Computed values

crystal & space group & case & theory & result \\
\hline
SrClI & P4/nmm, #129 & - & r2SCAN+D3(BJ) & formation energy -2.60 eV atom⁻¹ \\
TaRu2Ag & I-4m2 & - & MACE-MPA-0 (machine-learned potential) & Hill-averaged shear modulus G_H 65.60 GPa; VRH Young's modulus 178.6 GPa; elastic constant C11 261.5 GPa; elastic constant C12 217.3 GPa; elastic constant C13 173.6 GPa; elastic constant C33 282.6 GPa \\
Ca₄BiTe₂Br & I4/mmm, #139 & external pressure of 0.5 GPa & PBEsol0 & theoretical bandgap 2.27 eV \\
Ba₃PtAu₂As₃ & R32, #155 & - & r2SCAN+rVV10 & density of states N(E) averaged over approximately E_F ± 0.2 eV 0.189 states/eV per atom \\